First-principles data

HfO₂ (polar orthorhombic Pca2₁) doped with La on 6.25% of the cation sublattice and charge-balanced by vacancies on 1.56% of O sites, (001) thin film, in-plane biaxial strain 0%, one Hf₃₀La₂O₆₃ quasirandom supercell, homogeneous ferroelectric switching with the path passing through the tetragonal polymorph by LDA (remark: not checked against measurements; the tetragonal structure is distorted) → switching barrier 68.2 meV per formula unit, energy of the reversed state relative to the start, with the dopants left in place 42.4 meV per formula unit, spontaneous polarization (half the charge switched along c) 49.9 μC/cm²